Simulation summary

Task: estimate the DFT-PBEsol result for Co2RhW (P4/mmm).
Answer: average DOS within approximately ±0.2 eV of the Fermi level 0.673 states/eV per atom, Fermi velocity averaged over the Fermi surface 2.887 10⁵ m/s, electron spin polarization in an energy window around E_F -7.13 % and maximum spin magnetic moment on a single atom 0.344 Bohr magnetons

Task: estimate the PET-OMat-S (machine-learned potential) result for AgAlCu2 (P-6m2).
Answer: V/N 16.4 Å^3/atom

Task: estimate the PBE0@PBE result for zinc-blende CdSe (+1.6% biaxial strain in the (111) plane).
Answer: calculated bandgap 1.93 eV
When unstrained CdSe (sphalerite, F-43m) is measured, the band gap is 1.7 eV (300 K, direct).

Q: What does PBE+D4 give for cubic AsB (+3% biaxial strain in the (001) plane)?
A: The directionally averaged hole effective mass (harmonic mean) is 0.217 m_e, the E_strain is 22.18 meV atom⁻¹ and the average in-plane stress (tensile positive) is 8.294 GPa.